First-principles data

formula; space group; theory; zero-frequency electronic refractive index; ε_∞; RI at 589 nm; Δn(λ → ∞); birefringence Δn at 589 nm; direct absorption edge (α = 1 μm⁻¹) [eV]
Sr3SeF3; R-3; r2SCAN shifted to the HSE06 gap; 2.13; 4.55; 1.82; 0.228; 1.564; 1.59